(101)-oriented alpha-cristobalite SiO2 with 4.9 Q3 Si-OH surface sites per nm², band of the O-H stretch of OH bonded to Hf and Si (one mode per cell) at the reacting site before the step Hf-O-H* + TiCl4 → Hf-O-TiCl3* + HCl (earlier: HfCl4 binds at O-H and loses Cl as HCl, then H2O replaces the grafted group's Cl with OH, releasing HCl (three times)), 1.6 nm² cell / DFT (PBEsol) (remark: such values missed their lab check in r2SCAN+rVV10) / harmonic frequency: 3541 cm^-1